DFT results

(100)-oriented Bi2Ga surface (space group I4/mmm, No. 139), 9.3 Å film by LDA => electronic DOS in a window of about ±0.2 eV centered on the Fermi energy 0.487 states/eV per atom
(100)-oriented BiTi2 surface (space group I4/mmm, No. 139), 8.1 Å film by BEEF-vdW => electronic DOS in a window of about ±0.2 eV centered on the Fermi energy 1.609 states/eV per atom
Zr2Ti3RuN6 (space group C2/m), (010) surface, 13.8 Å film by PBEsol => electronic DOS in a window of about ±0.2 eV centered on the Fermi energy 0.674 states/eV per atom
(110)-oriented Rh3TaTi2 surface (space group P4/mmm, No. 123), 4.1 Å film by PBEsol => electronic DOS in a window of about ±0.2 eV centered on the Fermi energy 1.071 states/eV per atom
(110)-oriented IrMo surface (space group P4/mmm, No. 123), 3.9 Å film by SCAN+rVV10 (remark: doubtful) => electronic DOS in a window of about ±0.2 eV centered on the Fermi energy 1.006 states/eV per atom
(010)-oriented Ru2Zr3Si4 surface (space group C2/m, No. 12), 8.0 Å film by r2SCAN => electronic DOS in a window of about ±0.2 eV centered on the Fermi energy 0.659 states/eV per atom
ZnCo2Si, (110) slab, about 11 Å thick (on the ordered crystal's own axes), with Ir for the outermost Co by HSEsol => electronic DOS in a window of about ±0.2 eV centered on the Fermi energy 0.307 states/eV per atom
(10-10)-oriented Al3RhCa2 surface (space group P6_3/mmc, No. 194), 4.8 Å film by PBEsol (remark: doubtful) => electronic DOS in a window of about ±0.2 eV centered on the Fermi energy 0.883 states/eV per atom
(11-20)-oriented NiCaSi2 surface (space group P6_3/mmc, No. 194), 7.7 Å film by LDA => electronic DOS in a window of about ±0.2 eV centered on the Fermi energy 0.427 states/eV per atom
Mg2BaGe2 (space group I4/mmm, No. 139) by r2SCAN => electronic DOS in a window of about ±0.2 eV centered on the Fermi energy 0.240 states/eV per atom
(11-20)-oriented Sn6CuAu3Ni2 surface (space group P-31m, No. 162), 3.6 Å film by vdW-DF-cx => electronic DOS in a window of about ±0.2 eV centered on the Fermi energy 0.649 states/eV per atom
Ni2ZrSi2 (space group P4/nmm, No. 129) by HSE06 => electronic DOS in a window of about ±0.2 eV centered on the Fermi energy 0.265 states/eV per atom
(100)-oriented ZnSc2 surface (space group I4/mmm, No. 139), 4.9 Å film by r2SCAN => electronic DOS in a window of about ±0.2 eV centered on the Fermi energy 1.297 states/eV per atom
(100)-oriented NiFeZrSi2 surface (space group I-4m2, No. 119), 3.7 Å film by HSE06 => electronic DOS in a window of about ±0.2 eV centered on the Fermi energy 0.359 states/eV per atom
(001)-oriented SnRu5Sc6 surface (space group Immm, No. 71), 6.8 Å film by r2SCAN => electronic DOS in a window of about ±0.2 eV centered on the Fermi energy 1.027 states/eV per atom
CoIrNb (space group P6_3/mmc, No. 194) by PBEsol => electronic DOS in a window of about ±0.2 eV centered on the Fermi energy 0.775 states/eV per atom, isotropic shear modulus μ (Hill approximation) 127.8 GPa, Hill Young's modulus E_H 334.6 GPa, elastic stiffness c11 485.1 GPa, elastic stiffness c12 242.8 GPa, elastic stiffness c13 157.1 GPa
In4Ag (space group I4/m, No. 87) by r2SCAN+SOC => electronic DOS in a window of about ±0.2 eV centered on the Fermi energy 0.432 states/eV per atom
Zr2HfSe3Te3 (space group Cm, No. 8), 2D slab, 2 layers by optB86b-vdW => electronic DOS in a window of about ±0.2 eV centered on the Fermi energy 0.215 states/eV per atom
(010)-oriented Ni2PdGe2 surface (space group Pm, No. 6), 9.2 Å film by HSE06 => electronic DOS in a window of about ±0.2 eV centered on the Fermi energy 0.363 states/eV per atom
Fe5As (space group Cmmm) by HSE12s => electronic DOS in a window of about ±0.2 eV centered on the Fermi energy 0.272 states/eV per atom, spin polarization near the Fermi level -30.85 %, highest spin magnetic moment among all atomic sites 3.154 μB
Rh2Cr2C, (10-11) slab, about 9 Å thick (on the ordered crystal's own axes), with Fe for the outermost Cr by r2SCAN (remark: doubtful) => electronic DOS in a window of about ±0.2 eV centered on the Fermi energy 0.853 states/eV per atom, spin polarization near the Fermi level 7.15 %, highest spin magnetic moment among all atomic sites 2.627 μB
MoRhPt (space group I4mm), (110) surface, 5.8 Å film by BEEF-vdW => electronic DOS in a window of about ±0.2 eV centered on the Fermi energy 1.301 states/eV per atom
ReMoS3Te (space group Pm, No. 6), 2D slab, 1 layer by r2SCAN+D3(BJ) => electronic DOS in a window of about ±0.2 eV centered on the Fermi energy 0.623 states/eV per atom
BiSnAg (space group I4mm, No. 107) by PBEsol => electronic DOS in a window of about ±0.2 eV centered on the Fermi energy 0.422 states/eV per atom, isotropic shear modulus μ (Hill approximation) 10.79 GPa, Hill Young's modulus E_H 30.62 GPa, elastic stiffness c11 82.85 GPa, elastic stiffness c12 57.76 GPa, elastic stiffness c13 55.38 GPa